According to HSE06, substitutional Pt in silicon (charge +1, spin 1/2, about C3v symmetry, nucleus: Si with 4 Si at 2.36 Å, 9.81 Å from the atom with the most spin, mean of 3 alike) (remark: rough, as it's sensitive to the k-mesh; the isotropic part lacks core polarization) has a principal ²⁹Si hyperfine value (smallest in size) of -1.64 MHz, a principal ²⁹Si hyperfine value (middle in size) of -1.77 MHz and a principal ²⁹Si hyperfine value (largest in size) of -5.09 MHz.